DFT results

Within HSE06-D3(BJ)//r2SCAN+rVV10, the reaction O-GaEt2* + O3 → O-GaEt(CH2CH2-OOOH)* (oxidant's insertion; following O-H* + GaEt3 → O-GaEt2* + C2H6; the grafted Ga is bonded to one O and one OH of the surface) on α-cristobalite SiO₂(101) surface with a single-silanol density of 4.9 nm⁻² (1.63 nm² cell) (remark: not checked against measurements; a higher saddle may lie on the way; a lower path may exist; an electron probably moves on adsorption; one determinant describes ozone poorly; the surface has already gained unpaired spins) is found to have a ΔE‡ (from the adsorbed state) of 0.96 eV. The ligand transfer F* + GeCl4 → Cl* + GeFCl3, which hands Cl to a top Si atom (originally bonded to 3 N and 1 F) on β-Si₃N₄(0001) slab whose surface carries 6.0 F atoms and 6.0 NH species per nm² (1.50 nm² cell) was studied in RPBE//r2SCAN+rVV10 (remark: r2SCAN+rVV10 missed its lab check on barriers), where its barrier height measured from the adsorbed state equals 2.92 eV, its transition-state energy vs. reactants at infinite separation equals 3.15 eV, its reverse activation barrier relative to the adsorbed products equals 2.01 eV and its overall barrier including desorption (largest rise from any state to a later one) equals 3.15 eV. The reaction GeH2(g) + Cl* → GeH2Cl* (insertion in a surface bond) at a surface Si atom on Si(111) with chlorine termination (1.15 nm² cell) was studied in rev-vdW-DF2//r2SCAN+rVV10 (remark: not checked against measurements; the saddle covers only part of the step; the saddle may be that of another motion), where its intrinsic activation energy (adsorbed state to transition state) equals 0.18 eV, its relative energy of the TS (separated reactants = 0) equals -0.15 eV, its reverse barrier equals 1.47 eV and its overall activation energy (maximum energy increase from any state to any later state) equals 0.18 eV.